Formula; Space group; Functional; Energy of mixing from MgGa2S2Se2 and MgAl2S2Se2 in the P1 structure [meV/atom]
triclinic Mg2Al3GaS4Se4; P1; HSE; 0.694